First-principles data

When splitting of CHCHCCO* into co-products C₂H₂* and CCO* on the (111) face of copper is calculated with harmonic transition-state theory on rev-vdW-DF2 (remark: this method missed its lab check on barriers), the log10 k_fwd (s⁻¹) at 200 °C is 0.1, the log10 k_fwd (s⁻¹) at 300 °C is 2.3, the log10 k_fwd (s⁻¹) at 400 °C is 3.9 and the lg(k_rev/s⁻¹) at 300 °C, site-normalised, unit coverages is 3.8.
When Me-amd* + CH₃OH* → HMe-amd* + CH₃O* on the Ru(101̄1) surface (HMe-amd: N,N'-dimethylacetamidine, Me-amd: N,N'-dimethylacetamidinate) is calculated with RPBE//rev-vdW-DF2 (remark: not checked against measurements), the ΔE_rxn (species adsorbed separately) is -0.32 eV.
When HCl/rutile SnO₂(110), hydroxylated (terminal OH: 4.7 nm⁻², bridging OH: 4.7 nm⁻²) (molecular adsorption, coverage 0.78 nm⁻²) is calculated with r2SCAN+rVV10 (remark: at best metastable, as a reacted form is lower in r2SCAN+rVV10), the E_def(surface) is 0.22 eV, the adsorbate strain energy (distortion/interaction analysis) is 0.34 eV, the ΔE_int of the deformed adsorbate and slab is -1.10 eV, the adsorption energy contribution from nonlocal vdW correlation is -0.13 eV, the change in zero-point vibrational energy on adsorption is 0.03 eV and the highest-frequency harmonic mode of the adsorbate is 1162 1/cm.
When an extra Ru atom in amorphous Si2N2O (charge 0, mean over cells) is calculated with DD-PBE0 on r2SCAN geometries (remark: not checked against measurements; a learned potential made the glass; the guest binds to a flaw of the glass in some cells), the migration barrier over 10 Å from the lowest-energy site is 2.93 eV.
When Pt_2 cluster on TiN(111) with F at 100% of the next-layer N sites (lowest-energy configuration found, surface reaction allowed) is calculated with DFT-PBEsol (remark: the same calculation in r2SCAN+rVV10 missed its lab check; may include a change of the surface itself; it reacts with the surface, and a lower structure may well be missing; an idealized termination), the per-atom dissociation energy of the supported cluster into isolated adatoms is 0.74 eV and the per-atom energy with the bulk metal as zero is 1.91 eV.
When WF6 adsorbed on bare θ-TaN(0001), ending in Ta (coverage 1.12 per nm², reacted: split into WF4 (on Ta) and 2 × F (on Ta), 2 W-F bonds opened) is calculated with r2SCAN+rVV10 (remark: this method missed its lab check; the surface is metastable, as it has a lower form; other products may be lower), the reactive adsorption energy from the gas (negative if exothermic) is -6.81 eV.
When an O atom (bonded to 1 In, 1 Ga and 2 Zn; 3.56 Å from the defect) at an O vacancy holding one H (charge +1; as H on metal; the missing O was bonded to 2 In and 2 Ga; nearest metals Ga at 1.8 Å, Ga at 2.1 Å, In at 2.5 Å, In at 2.5 Å and Zn at 3.2 Å) in amorphous InGaZnO_x (In/Ga/Zn molar ratio 4/2/3) is calculated with DFT-r2SCAN (remark: such values missed their lab check; a learned potential made the glass), the C_Q(¹⁷O) is -2.37 MHz and the η (EFG) is 0.67.
We ran LAK on r2SCAN geometries on an In atom (bonded to 6 O at 2.12 to 2.28 Å) in amorphous ternary oxide containing indium and gallium in a mole ratio of 1 to 2 (quenched sample no. 1, free of defects) (remark: such values missed their lab check, which had only other elements; a learned potential made the glass) and found that its C_Q(¹¹⁵In) is 154 MHz.
When (Ga,Sc):Hf₀.₅Zr₀.₅O₂, tetragonal P42/nmc, 6.25% Ga plus 6.25% Sc cation-site substitution with compensating vacancies on 3.12% of O sites (cell and ions relaxed to zero stress, single Hf₁₄Zr₁₄Ga₂Sc₂O₆₂ SQS cell) is calculated with r2SCAN+rVV10, the ECN of Ga is 4.1, the mean bond length at Ga sites is 1.893 angstrom, the ECN of Hf is 6.9, the mean bond length at Hf sites is 2.143 angstrom, the ECN of Zr is 6.7 and the mean bond length at Zr sites is 2.151 angstrom.
We ran DFT-PBEsol on the band of the Si-H stretch of SiH bonded to three Si (mixed with the Ge-H stretch of GeH3 bonded to Si; 2 modes per cell) at the reacting site before the step GeH3* → GeH* + H2(g) (at two bonded surface atoms (Si-GeH3 and Si-H)) on otherwise H-passivated (110) surface of Si (supercell cross-section 1.3 nm²) (remark: not checked against measurements; rough, from few k-points) and found that its absolute IR intensity A per cell (E ∥ surface, both directions summed) is 370 km/mol.
When the removal of one surface atom as NiCl2(g) on initially clean (100) surface of NiO after 5.8 O per nm² have each been replaced by 2 Cl (1.38 nm^2 surface supercell) is calculated with rev-vdW-DF2//r2SCAN+rVV10 (remark: not checked against measurements; a rebuilt layer, which a real surface needn't reach; an upper bound), the ΔE_rem (minimum over sites found, any ligands supplied by the surface) is 1.89 eV.
When a C atom (bonded to 3 H and Al; one of 2 alike) of intact adsorbed AlMe2Cl on 4H-SiC(0001) surface functionalized with one OH at each top-layer Si site (adsorbed at an areal density of 1.02/nm²) is calculated with r2SCAN ΔSCF on r2SCAN+rVV10 geometries (remark: its lab check passed, but had no case like this; an idealized termination), the BE(C 1s) relative to E_vac of the surface prior to adsorption (single-line experimental calibration) is 287.56 eV, the C 1s binding energy shift relative to the substrate peak is -0.09 eV, the initial-state component of the C 1s binding energy shift with respect to the substrate line is -1.86 eV and the final-state component of the C 1s CLS (referenced to the substrate line) is 1.77 eV.
When the reaction CF₃CF=CHF(g) + e⁻ → CF₃CFCF⁻(g) + H(g) (parent molecule: (Z)-1,2,3,3,3-pentafluoropropene) is calculated with CCSD(T)//ωB97X-D3(BJ) (remark: not checked against measurements), the 0 K thermochemical limit for the reaction is 2.18 eV.
When one CO molecule in amorphous SiBCN with 8 at.% H (Si₂₈B₂₄N₅₄C₈H₁₀ model) (static structure, most stable location in one simulation box, center-to-nearest-atom distance in undisturbed glass: 3.12 Å, shortest contact: C···H 2.69 Å) is calculated with r2SCAN+rVV10 (remark: the glass is a bond-switching model; for the intact gas, which may also react with the glass), the q_Bader(molecule) is -0.03 e, the molecular bond length d is 1.133 angstrom, the maximum displacement d_max of any glass atom is 0.04 angstrom and the deformation energy of the glass is 0.03 eV.
When rutile-structured TiO₂ (stress-free, space group P42/mnm, the ideal rutile cell's axes a ≤ b) is calculated with PBEsol on r2SCAN+rVV10 geometries (remark: not checked against measurements), the average titanium Born charge along a is 6.29 e, the mean Ti BEC along b is 6.29 e, the mean titanium Born dynamical charge along c is 7.65 e, the average oxygen Born charge along a is -3.14 e, the mean O BEC along b is -3.14 e and the mean oxygen Born dynamical charge along c is -3.83 e.
When a Ga atom (bonded to 4 O; 3.79 Å from the defect) at an O vacancy holding one H (charge -1; as H on metal; the missing O was bonded to 3 In and 1 Ga; nearest metals Ga at 1.6 Å, In at 2.3 Å, In at 2.6 Å, In at 3.0 Å and In at 3.6 Å) in amorphous ternary oxide containing indium and gallium in a mole ratio of 3 to 1 is calculated with HSE06 on r2SCAN geometries (remark: such values missed their lab check; a learned potential made the glass; it may ionize in a larger cell; metals trap two of the electrons, and in HSE06 such forms are almost never as stable as charge +1), the ⁷¹Ga NMR quadrupolar coupling parameter C_Q is -10.4 MHz.
When intact adsorbed Hf(NMe2)4 on clean monoclinic ZrO₂(1̄11) slab (adsorbed at an areal density of 0.75/nm²) is calculated with r2SCAN on r2SCAN+rVV10 geometries, the ΔE_vac (adsorbate-covered minus adsorbate-free surface) is -0.43 eV.
We ran DFT-PBEsol on wurtzite Al₀.₇₅Sc₀.₂₅N with Hf on 8.33% of the cation sites and C on 8.33% of the anion sites (stress-free, Al₃₂Sc₁₂Hf₄C₄N₄₄ SQS supercell, one configuration, monodomain) (remark: not checked against measurements) and found that its C11 is 293 GPa, its C12 is 155 GPa, its C13 is 130 GPa, its C33 is 202 GPa and its C44 is 102 GPa.
We ran transition-state theory on RPBE//r2SCAN+rVV10 on the reaction O-H* + SiH3(NSi2H6) → O-SiH3* + disilazane (first ligand exchange) on monoclinic HfO₂(1̄11) ALD starting surface with 2.3 terminal hydroxyls and 2.3 bridging hydroxyls (OH) per nm² (periodic surface cell, 1.31 nm²) (remark: r2SCAN+rVV10 missed its lab check on barriers; other bonds change too; the products lie above the transition state) and found that its log10 r (r in s⁻¹ per free site), from the gas phase at 1 Torr and 200 °C is -9.1, its log10 r (r in s⁻¹ per free site), from the gas phase at 1 Torr and 300 °C is -7.7 and its log10 r (r in s⁻¹ per free site), from the gas phase at 1 Torr and 400 °C is -6.7.
We ran r2SCAN + Boltzmann transport with a constant mean free path on SrHg₂ in #74 (relaxed using the r2SCAN functional, a the shortest axis and c the longest) (remark: not checked against measurements) and found that its three-axis-averaged transverse orbital Δρ/ρ(0) at Bℓ = 100 T nm (ℓ the mean free path) is 3.0 %, its three-axis-averaged transverse orbital Δρ/ρ(0) at Bℓ = 1000 T nm (ℓ the mean free path) is 62 %, its three-axis-averaged longitudinal orbital magnetoresistance at Bλ = 100 T·nm is 1.3 % and its three-axis-averaged longitudinal orbital magnetoresistance at Bλ = 1000 T·nm is 20 %.
When the reaction OH* + imidazole → N2C3H3* + H2O on amorphous SiO2 with 4.1 OH per nm² (1.45 nm² cell) is calculated with ωB97M-V//r2SCAN+rVV10 (remark: r2SCAN+rVV10 missed its lab check on barriers; one patch of a glass that a learned potential made; the adsorbed and transition states count from slightly different forms of the surface; the reference surface relaxed to a lower form; the slab has a lower form), the activation energy from the adsorbed state is 2.17 eV.
When a 3-layer stack of WSi2N4 in AbBcBbA BcCaCcB AbBcBbA stacking (stacking sequence read from the bottom up, capital letters denote anions) is calculated with HSE06 on r2SCAN+rVV10 geometries (remark: not checked against measurements), the E_v(Γ) vs. top-surface vacuum level is -5.541 eV, the VBM weight on layer 1 from the bottom is 43 %, the VBM weight on layer 2 from the bottom is 14 %, the VBM weight on layer 3 from the bottom is 43 %, the E_CBM(K) − E_vac (top side) is -2.956 eV and the proportion of the conduction-band-edge state localised in layer 1 from the bottom is 0.00 %.
When the gas-phase dissociative electron attachment e⁻ + Mg(vinyl)Cl → MgCl⁻ + C2H3 is calculated with r2SCAN-D4//ωB97X-D3(BJ) (remark: not checked against measurements), the 0 K thermochemical limit for the reaction is 1.35 eV.
When bis(tert-butylimido)bis(dimethylamido)molybdenum adsorbed on a full inhibitor layer of butylphosphonic acid (bound by BuPO3H2 → PC4H10O3* + ½ H2; 5.9 per nm²) on bare Mo(110) (1.54 nm² cell, gas at 10 Pa) is calculated with transition-state theory on r2SCAN+rVV10 (remark: not checked against measurements; with estimated vibrations), the lg θ_eq for molecular adsorption at 250 °C, with no reactions considered is -10.7.